Simulation summary

## Ge5 Si2 Sn1 [Pmm2], neutral Ge monovacancy (V_Ge) (next to 3 Ge and 1 Si), supercell size: 32 atoms
r2SCAN results
mean outward relaxation of the nearest neighbours around the defect: -0.252 angstrom
max. displacement of host atoms: 0.378 angstrom

## Pt3 Rh1 (1 1 1) [Pm-3m], film thickness 9.0 Å
r2SCAN+SOC results
remark: doubtful: it includes the strain energy of another functional's geometry
surface energy per unit area: 1.8 J/m2

## Cr1 H6 Rb3 (1 1 0) [Fm-3m], film thickness 9.3 Å
HISS results
calculated band gap E_g: 3.8 eV

## Pd2 Te1 (0 0 1) [I4/mmm], film thickness 12.3 Å
PET-MAD-S 1.6 (machine-learned potential) results
surface energy per unit area: 1.1 J/m2

## As1 Ba1 Ca1 F1 (1 0 1) [P4/nmm], film thickness 8.4 Å
PBEsol results
remark: doubtful: the cells may differ in a second way, such as a distortion that only some of them made, so their differences needn't come from the stated change
surface energy per unit area: 0.4 J/m2

## Br2 Cu1 Li4 N1 (1 0 0) [Immm], film thickness 3.6 Å
PBEsol results
calculated direct band gap: 1.613 eV

## B2 Ba2 Mg1 S6 (1 0 0) [C2/m], film thickness 9.9 Å
HSE06 results
ionisation energy: 4.8 eV

## Ti2Ni [I4/mmm], (100) surface, 13.4 Å film
LDA results
N(E) within ~0.2 eV of E_F: 1.055 states/eV per atom

## Bi2 In3 La1 [C2/c]
HSE06 results
N(E) within ~0.4 eV of E_F: 0.454 states/eV per atom

## C6 Ti1 Zr5 [P-1], Cl dopant on a C site (Cl_C) (next to 6 Zr), sublattice concentration 1/18
r2SCAN+SOC results
N(E) within ~0.4 eV of E_F: 0.174 states/eV per atom

## CaZnPH [P63mc], (11-20) surface, 6.0 Å film
r2SCAN+rVV10 results
ionisation energy: 4.4 eV

## Cu1 Pd3 Se6 [R3], Fe dopant on a Pd site (Fe_Pd) (site 1 of 3), sublattice concentration 1/12
HSEsol results
N(E) within ~0.4 eV of E_F: 0.287 states/eV per atom